Calculated properties

Compound & Symmetry & System & Functional & Remark & Result \\
\hline
monoclinic IrSbP & #14 & conduction electrons & HSE06+SOC & - & Seebeck coefficient (1e+18 cm⁻³ doping, 300 K) -630 uV/K; Seebeck coefficient (1e+19 cm⁻³ doping, 300 K) -433 uV/K; Seebeck coefficient (1e+20 cm⁻³ doping, 300 K) -243 uV/K; Seebeck coefficient (1e+21 cm⁻³ doping, 300 K) -100 uV/K \\
BaMnTeO6 & P312 & - & r2SCAN+U & - & percent change in lattice parameter a per 1% change in volume 0.22; Δc/c (%) per 1% ΔV/V 0.57 \\
orthorhombic SrSn$_{2}$O$_{3}$ & #54 & - & r2SCAN and r2SCAN+rVV10 & - & electronic part of the relative permittivity (ε$_{el}$) 3.92; refractive index 1.98; optical birefringence 0.177; below-gap reflectance 0.108; electronic polarizability α$_{e}$ 15.9 Å³ per formula unit; frequency of the highest polar LO mode 567 cm-1 \\
tetragonal PbBi$_{2}$Nb$_{2}$O$_{9}$ & - & - & DFT-r2SCAN & has imaginary modes & electronic part of the relative permittivity (ε$_{el}$) 6.45; refractive index 2.54; optical birefringence 0.138; below-gap reflectance 0.189; electronic polarizability α$_{e}$ 29.1 Å³ per formula unit; frequency of the highest polar LO mode 786 cm-1 \\